Computed values

Compound	Space group	Case	Theory	Remark	Result
NiPbBi2	Pnma	-	GGA-PBEsol	-	mean atomic volume 25.4 Å^3/atom
scheelite-type strontium tungstate	-	neutral V_O defect, μ_O at the O-rich limit	r2SCAN+U	-	energy of formation 5.54 eV
tetragonal Sr2MgH2O2	I4/mmm	-	HSE	-	formation energy from the elements -1.78 eV atom⁻¹
orthorhombic La2RhTaO7	Imma	-	r²SCAN	-	bulk modulus B_0 185 GPa
monoclinic Ag2VO3(OH)	P21	(110)-oriented surface	r2SCAN+rVV10	-	E_surf 0.57 J m-2
monoclinic SrBi4ZnO12	P21/m	-	r2SCAN+rVV10	-	density 7.32 g/cm^3; decomposition energy ΔE_d (compound minus competing phases) 93 meV atom⁻¹; cohesive energy 3.95 eV atom⁻¹
Ba3Ti14N21	P3	-	r²SCAN	-	formation energy from the elements -1.60 eV atom⁻¹
monoclinic Cu2Ta4O11	C2/c	-	r²SCAN	-	modulus of rigidity 47 GPa; tensile modulus 130 GPa
tetragonal Nd12Pt7In	I4/mcm	-	r²SCAN	-	modulus of rigidity 22 GPa; tensile modulus 61 GPa
chalcopyrite lithium indium sulfide	I-42d	-	r2SCAN+rVV10	-	formation energy from the elements -1.12 eV atom⁻¹
tetragonal Cu16B15PS32	P-4	-	r2SCANh	-	magnetization M 0.00 μB per atom
BaHf2SnS6	Pmc21	-	r2SCAN+rVV10	-	density 5.63 g/cm^3; decomposition energy ΔE_d (compound minus competing phases) 12 meV atom⁻¹; cohesive energy 5.47 eV atom⁻¹
monoclinic gallium orthoarsenate (GaAsO4)	P21/c	-	HSE	-	calculated energy gap 4.61 eV
rhombohedral SrYScHf2N5	R3m	-	r²SCAN	-	density 8.21 g/cm^3; decomposition energy ΔE_d (compound minus competing phases) 13 meV atom⁻¹; cohesive energy 6.54 eV atom⁻¹; DOS at the Fermi level 0.14 per eV per atom
tetragonal magnesium germanium phosphide (MgGeP2)	I-42d	-	r²SCAN	-	mean atomic volume 22.1 Å^3/atom
Ba24LaO25	C2	-	r²SCAN	the magnetic order is undecided	maximum local magnetic moment 0.02 μ_B; saturation magnetic polarisation J_s 0.01 T